Formula & Space group & System & Method & Result \\
\hline
Mg₃Y₄Ga & P4/mmm & +4.5% biaxial strain in the (001) plane, other dimensions held & r²SCAN & density of states within about 0.2 eV of the Fermi level 0.905 states/eV per atom; energy relative to the unstrained cell 33.67 meV/atom; mean in-plane stress, positive in tension 4.199 GPa \\
La₃Li₂Sn₂ & Immm & on the lattice of La3Zn2Sn2 & r²SCAN & density of states within about 0.2 eV of the Fermi level 0.918 states/eV per atom \\
Pt₅CuP & P4/mmm & +1.5% biaxial strain in the (001) plane & vdW-DF-C09 & density of states within about 0.2 eV of the Fermi level 0.813 states/eV per atom; energy relative to the unstrained cell 6.632 meV/atom; mean in-plane stress, positive in tension 4.139 GPa \\
BaNbS₃ & Pm-3m & +1.5% biaxial strain in the (001) plane & MS-PBEl & density of states within about 0.2 eV of the Fermi level 0.292 states/eV per atom; energy relative to the unstrained cell 4.477 meV/atom; mean in-plane stress, positive in tension 2.231 GPa \\
Pt₂Cu₃Al₅ & P4/mmm & +2.4% uniaxial strain along [110] & HSE06 & density of states within about 0.2 eV of the Fermi level 0.211 states/eV per atom \\
Sc₄IrAg₂Zn & R-3m & at 8 GPa & r2SCAN+SOC & density of states within about 0.2 eV of the Fermi level 0.614 states/eV per atom \\
TiNbNi₂Cu₂ & P-3m1 & - & r²SCAN & density of states within about 0.2 eV of the Fermi level 0.937 states/eV per atom \\
IrCo₃ & Imm2 & +1.6% biaxial strain in the (001) plane & AM05 & density of states within about 0.2 eV of the Fermi level 1.084 states/eV per atom; mean Fermi velocity 2.791 10⁵ m/s; spin polarisation near the Fermi level -25.17 %; largest spin moment on one atom 1.684 μB \\
HfPd & P4/nmm & +1.5% biaxial strain in the (110) plane & r²SCAN & density of states within about 0.2 eV of the Fermi level 0.798 states/eV per atom; energy relative to the unstrained cell 7.122 meV/atom; mean in-plane stress, positive in tension 3.905 GPa \\
SnB₂VO₆ & R-3 & - & PBEsol & density of states within about 0.2 eV of the Fermi level 0.520 states/eV per atom; spin polarisation near the Fermi level 100 %; largest spin moment on one atom 0.847 μB \\
La₂Ir₃Pd₄ & Fmmm & - & r²SCAN & density of states within about 0.2 eV of the Fermi level 0.776 states/eV per atom \\
ZrPd₅Ga & P4/mmm & - & PBEsol & density of states within about 0.2 eV of the Fermi level 0.175 states/eV per atom; shear modulus (Hill average) 73.67 GPa; Young's modulus (Hill average) 193.9 GPa; elastic constant C11 252.8 GPa; elastic constant C12 140.2 GPa; elastic constant C13 136.4 GPa \\
MgPt₄PdSb & P4/mmm & -0.75% biaxial strain in the (001) plane & HSEsol & density of states within about 0.2 eV of the Fermi level 0.246 states/eV per atom \\
MgRh₆Pt & C2/m & at 7.5 GPa & rMS-RPBEl & density of states within about 0.2 eV of the Fermi level 1.045 states/eV per atom \\
La₃ZrIr₂Rh₂ & P4mm & - & SCAN & density of states within about 0.2 eV of the Fermi level 0.544 states/eV per atom \\
Cu₂GeSTe₂ & Imm2 & - & MS-PBEl & density of states within about 0.2 eV of the Fermi level 0.255 states/eV per atom \\